First-principles data

Crystal  Symmetry  Method  Unit-cell edge length a [Å]  Lattice parameter b [Å]  c [Å]  Calculated density [g/cm^3]  Mean nearest-neighbour (NN) spacing [Å]  Cell angle beta (conventional cell) [°]
ordered In0.5Ga0.5S0.25Se0.75  Pm  HSE06+D3  6.682  3.829  8.685  4.927  2.463  104.6